First-principles data

Calculations on CrAu2Ni (No. 119) (-2.4% [110] uniaxial strain) with DFT (r2SCAN) yield a density of states within about 0.4 eV of the Fermi energy of 0.811 states/eV per atom and a highest spin moment of any atom of 3.590 μB. With DFT (r2SCAN), we obtain for In6GaN2Sb5 (No. 160) a density of states within about 0.4 eV of the Fermi energy of 0.149 states/eV per atom. Calculations on Mo15Co (Pm-3m) with SevenNet-0 (machine-learned potential) yield a volume per atom of 15.6 Å³ per atom. Calculations on Y5Zn3 (No. 193) with DFT (r2SCAN) yield a density of states within about 0.4 eV of the Fermi energy of 1.291 states/eV per atom. Calculations on Ag7In3 (No. 12) with DFT (r2SCAN) yield a unit-cell edge length a of 15.17 Å, a lattice parameter b of 4.245 Å, a cell length c of 5.935 Å, a density ρ of 9.784 g cm⁻³, an average nearest-neighbour interatomic distance of 2.917 Å and a cell angle beta (conventional cell) of 102.4 degrees. With DFT (PBEsol), we obtain for HfMo6P4 (No. 187) a heat of formation of -0.66 eV atom⁻¹. With DFT (r2SCAN), we obtain for TaP (No. 109) (-0.8% [110] uniaxial strain) an average lateral strain of 0.197 %. Calculations on Bi3InSe6 (No. 166) (ordered R-3m structure with 17% unlike-atom pairs) with rev-vdW-DF2 yield a volume per atom of 28.1 Å³ per atom. Calculations on TiGe (No. 65) with SCAN+rVV10 yield a density of states within about 0.2 eV of the Fermi energy of 0.483 states/eV per atom and an average vF of 4.038 10⁵ m/s. Calculations on SnGeSi8 (No. 44) (+2% [001] uniaxial strain) with hybrid DFT (HSE06) yield a unit-cell edge length a of 3.909 Å, a lattice parameter b of 3.909 Å, a cell length c of 28.48 Å, a density ρ of 3.175 g cm⁻³, an average nearest-neighbour interatomic distance of 2.397 Å and a shortest Ge–X distance (X in the first shell) of 2.414 Å. Calculations on ScPb2TaO6 (No. 123) with DFT (LDA) (remark: doubtful: it includes the strain energy of another functional's geometry) yield a heat of formation of -2.76 eV atom⁻¹. Calculations on Cu2MnAlO4 (P-3m1) with DFT (r2SCAN) yield a total magnetic moment per atom of 0.50 μB per atom. Calculations on PbCdSTe (No. 160) (+3% isotropic strain within the (0001) plane) with hybrid DFT (HSE06) yield an out-of-plane strain ε⊥ for the (0001) orientation of -3.047 %. Calculations on Cd2Zr3O8 (No. 12) (+0.5% isotropic strain within the (010) plane) with hybrid DFT (HSE06) yield a longest O bond length in the first coordination shell of 2.393 Å and an out-of-plane strain ε⊥ for the (010) orientation of -0.285 %. Calculations on CoNi3Sn2 (No. 164) (ε_biax = -3.6% in the (0001) plane, all other strains zero) with HISS yield a density of states within about 0.2 eV of the Fermi energy of 0.402 states/eV per atom. Calculations on GaSCl (No. 38) (+1.5% isotropic strain within the (001) plane) with r2SCAN+D3(BJ) yield a volume per atom of 26.5 Å³ per atom.